When V2Rh (Fd-3m) (same cell size and shape as Fe2Rh) is calculated with r2SCAN, the average nearest-neighbor distance is 2.519 Å and the average distance from the V site to its 6 nearest neighbors is 2.382 Å.
When rhombohedral KNbO3 ([11-20], [1-100] shear strain component = +3%) is calculated with r2SCAN, the average nearest-neighbor distance is 2.056 Å, the minimum first-shell distance around O is 1.874 Å and the first-shell O bond distance (max.) is 2.191 Å.
When Lu2CrO6 (I-42m) (+3% shear strain between [110] and [001]) is calculated with r2SCAN, the average nearest-neighbor distance is 1.895 Å, the minimum first-shell distance around Lu is 2.216 Å and the first-shell Lu bond distance (max.) is 2.261 Å.
When Li3BiS4 (I-42m) is calculated with r2SCAN (remark: doubtful: two programs disagree under PBEsol), the average nearest-neighbor distance is 2.429 Å and the average distance from the Li site to its 4 nearest neighbors is 2.437 Å.
When K2AgIrCl6 (P-3m1) (+1% axial strain along [1-100] at fixed cross-section) is calculated with HSE06, the average nearest-neighbor distance is 2.575 Å, the minimum first-shell distance around Cl is 2.355 Å and the first-shell Cl bond distance (max.) is 2.355 Å.
When L12 TiAl3 ((001) in-plane biaxial strain of +1%, no out-of-plane cell relaxation) is calculated with r2SCAN, the average nearest-neighbor distance is 2.811 Å, the minimum first-shell distance around Al is 2.811 Å and the first-shell Al bond distance (max.) is 2.825 Å.
When TiVGe2Si2 (F222) (same cell size and shape as TiNbGe2Si2) is calculated with r2SCAN, the average nearest-neighbor distance is 2.584 Å and the average distance from the V site to its 10 nearest neighbors is 2.746 Å.
When CoS (P63/mmc) (same cell size and shape as TaS) is calculated with r2SCAN, the average nearest-neighbor distance is 2.514 Å and the average distance from the Co site to its 6 nearest neighbors is 2.514 Å.
We ran r2SCAN on KSrRhF6 (P312) (+1.5% biaxial strain in the (11-20) plane, other dimensions held) and found that its average nearest-neighbor distance is 2.115 Å, its minimum first-shell distance around K is 2.529 Å and its first-shell K bond distance (max.) is 2.535 Å.
We ran HSE06 on brookite TiO2 (Pbca) ([100], [001] shear strain component = +4.5%) and found that its average nearest-neighbor distance is 1.872 Å, its minimum first-shell distance around Ti is 1.838 Å and its first-shell Ti bond distance (max.) is 2.086 Å.
We ran r2SCAN on Al2SSe2 (Imm2) (same cell size and shape as Ga2SSe2) and found that its average nearest-neighbor distance is 2.281 Å and its average distance from the Al site to its 4 nearest neighbors is 2.369 Å.
We ran r2SCAN on ordered Mg0.5Zn0.5S0.25Te0.5Se0.25 (Pm) (same cell size and shape as Cd2Zn2STe2Se) and found that its average nearest-neighbor distance is 2.529 Å and its average distance from the Mg site to its 4 nearest neighbors is 2.679 Å.
We ran r2SCAN on SrCoO6Br (P312) (+1% uniaxial strain along [0001], other dimensions held) and found that its average nearest-neighbor distance is 1.903 Å, its minimum first-shell distance around O is 1.820 Å and its first-shell O bond distance (max.) is 1.874 Å.
When Hf2MnFeRu4 (I4/mmm) (same cell size and shape as Ta2MnFeRu4) is calculated with r2SCAN, the average nearest-neighbor distance is 2.668 Å and the average distance from the Hf site to its 8 nearest neighbors is 2.668 Å.
We ran r2SCAN on Bi2ScAlO6 (R3) (+1.5% biaxial strain in the (0001) plane, other dimensions held) and found that its average nearest-neighbor distance is 2.016 Å, its minimum first-shell distance around Al is 1.904 Å and its first-shell Al bond distance (max.) is 1.998 Å.
We ran PBEsol on ordered Cd0.75Hg0.25SnS (Cm) (+2% axial strain along [001] at fixed cross-section) and found that its average nearest-neighbor distance is 2.682 Å, its minimum first-shell distance around Cd is 2.733 Å and its first-shell Cd bond distance (max.) is 3.493 Å.
We ran r2SCAN on ε1-Cu3Ge (Pmmn) (+1.5% biaxial strain in the (001) plane, other dimensions held) and found that its average nearest-neighbor distance is 2.586 Å, its minimum first-shell distance around Ge is 2.576 Å and its first-shell Ge bond distance (max.) is 2.678 Å.
When Ba2CaPbSe4 (P2/m) (on the lattice of Ba2CaPbTe4) is calculated with r2SCAN, the average nearest-neighbor distance is 3.331 Å and the average distance from the Se site to its 6 nearest neighbors is 3.386 Å.
When Nb2GaC MAX phase (P63/mmc) ((10-10) in-plane biaxial strain of +2.4%, no out-of-plane cell relaxation) is calculated with r2SCAN, the average nearest-neighbor distance is 2.367 Å, the minimum first-shell distance around Nb is 2.191 Å and the first-shell Nb bond distance (max.) is 2.214 Å.
We ran r2SCAN on Pb2CdSnTe4 (R3m) (under uniaxial strain of +1% in the [0001] direction) (remark: doubtful: the cell may not be fully relaxed) and found that its average nearest-neighbor distance is 3.162 Å, its minimum first-shell distance around Pb is 3.229 Å and its first-shell Pb bond distance (max.) is 3.285 Å.
When ordered SnS0.2Se0.6Te0.2 (R3m) (same cell size and shape as Ge5SSe3Te) is calculated with r2SCAN, the average nearest-neighbor distance is 2.871 Å and the average first-shell bond length around the Sn site is 2.881 Å.
We ran r2SCAN on In3AlNSb3 (Amm2) ([010], [001] shear strain component = +3%) and found that its average nearest-neighbor distance is 2.426 Å, its minimum first-shell distance around In is 2.214 Å and its first-shell In bond distance (max.) is 2.391 Å.
When Ti2PtLiIn2 (P-6m2) (same cell size and shape as Ti2PtPdIn2) is calculated with r2SCAN, the average nearest-neighbor distance is 2.703 Å and the average distance from the Li site to its 11 nearest neighbors is 2.886 Å.
When CsCuC2 (P42/mmc) (+1.5% uniaxial strain along [110], other dimensions held) is calculated with r2SCAN, the average nearest-neighbor distance is 1.948 Å, the minimum first-shell distance around Cs is 3.445 Å and the first-shell Cs bond distance (max.) is 3.456 Å.